Calculated properties

Task: estimate the HSE06 on r2SCAN geometries result for an O atom (bonded to 2 In and 2 Zn at 1.96 to 2.32 Å) in amorphous InGaZnO4 of low density (4.75 g/cm³) (defect-free, quenched sample 3) (remark: such values missed their lab check; a learned potential made the glass).
Answer: C_Q (e²qQ/h) of ¹⁷O 2.48 MHz